Calculated properties

| Formula | Space group | Case | Method | Remark | Result |
|---|---|---|---|---|---|
| Mg and Ti co-doped wurtzite AlN (16.7% and 16.7% of cation sites, respectively) | - | (0001) film at +3% biaxial strain, one quasi-random Al32Mg8Ti8N48 cell, lowest unconstrained path found for polarization reversal in 48 formula units | LDA | not checked against measurements | ΔE_sw (switching barrier) 37.3 meV per formula unit |
| single Co adatom on the Mo(110) surface alloy with 25 at.% Au in the outermost layer | - | - | transition-state theory on r²SCAN+rVV10 | not checked against measurements; functionals disagree on its spin; the added element's arrangement is assumed | Γ_hop per path in the easiest direction at 25 °C 0.12 s⁻¹; Γ_hop per path in the easiest direction at 100 °C 60 s⁻¹; Γ_hop per path in the easiest direction at 250 °C 70000 s⁻¹; Γ_hop per path in the easiest direction at 400 °C 3.5e+06 s⁻¹ |
| a 3-atom Mn cluster on β-Si3N4(10-10) with 4.5 NH2 and 4.5 NH per nm² | - | unreacted with the surface | rev-vdW-DF2 | the same calculation in r2SCAN+rVV10 missed its lab check; may include a change of the surface itself; its magnetic state differs between methods | energy change on going from the flat-lying to the heaped or upright form -0.03 eV |
| breaking of the In-P bond in a cluster model of InP, In(OH)2(H2O)-PH2, on reaction with OH⁻ in the aqueous phase | - | 1 further explicit water, etchant at 1 mol/L, hydrolysis | PBE0-D3(BJ)/SMD//B3LYP-D4 | this method missed its lab check; the metal has fewer neighbors than in many solids, so may react far more easily than its film; the metal may hold too few waters; with so few waters the barrier may be far off; ωB97M-V's barriers on metals are below measured ones | Gibbs free energy barrier at 25 °C (largest rise from the reactants or any preceding minimum) 113.0 kJ/mol; log10(k_Eyring/s⁻¹) per bond at 25 °C with 1 mol/L etchant -7.0 |
| intermediate in the aqueous cleavage of the Si-N bond of Si(OSi(OH)3)(OH)2-NHSiH3 (a cluster model of nitride with silica on it) by H2F3⁻ | - | 3 further explicit waters, etchant at 1 mol/L, associative path; at this point: adduct | ωB97M-V/SMD//B3LYP-D4 | - | Si-N Wiberg bond order (bond to the leaving group) 0.41; intrinsic atomic orbital (IAO) charge on the Si center 1.89 e; IAO partial charge of the leaving nitrogen atom -0.95 e; Si-F Wiberg bond order (new bond) 0.51 |
| wurtzite CdS | P63mc | Pd on Cd's site | r²SCAN+rVV10 with HSE06 band edges | such peaks were too low in GaN | emission peak energy for radiative electron capture in charge state +1 1.19 eV |
| Si2H6 adsorbed on amine-functionalized monoclinic HfO2(001) with bridging NH2 and bridging OH at 3.8 and 3.8 per nm², respectively | - | coverage 0.95 per nm², intact | r²SCAN+rVV10 | the surface is metastable, as it has a lower form | VL shift upon adsorption 0.07 eV |
| a-InGaO (In:Ga = 1:5) | - | O atom (bonded to 2 Ga at 1.82 Å), defect-free, quenched sample 4 | r²SCAN with semicore states | such values missed their lab check; a learned potential made the glass | oxygen-17 quadrupolar coupling C_Q -6.41 MHz |